Computed values

[vdW-DF2] FePt2Pd6 [C2/m]: mean density of states in a window of roughly ±0.2 eV centred on E_F = 1.084 states/eV per atom, near-E_F spin polarization = -11.82 %, highest spin moment of any atom = 3.150 μB
[r2SCAN+rVV10] WOCl3 [C2/m] (remark: doubtful: the average over energy may be far from the value at the Fermi level itself, and can even change the other way): mean density of states in a window of roughly ±0.2 eV centred on E_F = 0.914 states/eV per atom
[HSE12s] MnInAl2 [No. 139]: mean density of states in a window of roughly ±0.2 eV centred on E_F = 0.369 states/eV per atom, near-E_F spin polarization = -14.01 %, highest spin moment of any atom = 4.521 μB
[WC] ScMoN2 [No. 166]: mean density of states in a window of roughly ±0.2 eV centred on E_F = 0.372 states/eV per atom, average Fermi velocity = 5.198 10⁵ m/s
[r2SCAN] Ca2Pd3AgGa4 [No. 115], (001) plane strained biaxially by +1%: mean density of states in a window of roughly ±0.2 eV centred on E_F = 0.525 states/eV per atom, direction-averaged in-plane stress σ_ip (positive for tension) = 0.293 GPa
[BEEF-vdW] K2BaPtO4 [No. 119], (001) plane strained biaxially by +2%: mean density of states in a window of roughly ±0.2 eV centred on E_F = 1.523 states/eV per atom, total energy per atom referenced to zero strain = 6.555 meV/atom, direction-averaged in-plane stress σ_ip (positive for tension) = 2.794 GPa
[WC] Ti2Ag [No. 139], [100] axis strained uniaxially by +0.75%: mean density of states in a window of roughly ±0.2 eV centred on E_F = 0.689 states/eV per atom, average Fermi velocity = 3.309 10⁵ m/s
[r2SCAN] Zr2SiC [No. 194], with the lattice vectors of Zr2GaC: mean density of states in a window of roughly ±0.2 eV centred on E_F = 0.350 states/eV per atom
[MS-PBEl] Sn3Zn2Te5 [R-3m], at 6 GPa: mean density of states in a window of roughly ±0.2 eV centred on E_F = 0.218 states/eV per atom
[PBEsol] Co2Cu3In5 [No. 156] (remark: doubtful): mean density of states in a window of roughly ±0.2 eV centred on E_F = 0.619 states/eV per atom, near-E_F spin polarization = -23.09 %, highest spin moment of any atom = 0.841 μB
[r2SCAN] Hf3RuC2N2 [No. 166], with the lattice vectors of Hf3TaC2N2 (remark: doubtful: the average over energy may be far from the value at the Fermi level itself, and can even change the other way): mean density of states in a window of roughly ±0.2 eV centred on E_F = 0.367 states/eV per atom
[v2-sregTM] IrHgS4 [No. 10]: mean density of states in a window of roughly ±0.2 eV centred on E_F = 0.461 states/eV per atom